Computed values

amorphous hydrogenated silicon carbonitride (a-SiCN:H) containing 39 at.% hydrogen (Si36N22C28H54 model), one Ar atom, at one cell's bottleneck, centred 2.02 Å from the nearest atom of the undisturbed glass, closest contact Ar to H 2.22 Å; r2SCAN+rVV10 (remark: not checked against measurements; the glass is a bond-switching model); energy barrier for permeation from the gas phase to the highest saddle point on the most favourable path through the glass 0.60 eV; E_a for diffusion (highest transition state on the easiest route through the glass vs. the most stable site) 0.71 eV; ZPE correction to the activation energy of permeation 0.02 eV
wurtzite GaN, aluminum–oxygen complex (Al_Ga–O_N), charge +1, atom: Al with 3 N at 1.87 to 1.88 Å and 1 O at 1.90 Å, part of the defect; DFT (r2SCAN); Al Bader charge q (ground state) 2.42 e
aqueous cleavage of the Ge-Ge bond of Ge(GeH3)(OH)2-GeH3 (a cluster model of germanium) by HF with H3O⁺, 3 further explicit waters, etchant at 1 mol/L, its parts already together, associative path; ωB97M-V/SMD//B3LYP-D4 (remark: this method missed its lab check; ωB97M-V's barriers for Ge and SiGe are far above those from measured etch rates); Gibbs free energy of activation ΔG‡ at 25 °C for the greatest climb from the reactants or any previously reached minimum (whether or not on the path) 144.9 kJ mol⁻¹; log10 of the pseudo-first-order Eyring rate constant per bond in s⁻¹ at 25 °C and 1 mol/L preassociated etchant -12.6
wurtzite-type AlN with zinc substituted on 16.7% and germanium on 16.7% of the cation sites, stress-free, one quasi-random Al32Zn8Ge8N48 cell; r2SCAN+rVV10; Bader charge of Al (average) 2.50 e; Bader charge of Zn (average) 1.11 e; Bader charge of Ge (average) 2.07 e; Bader charge of N (average) -2.20 e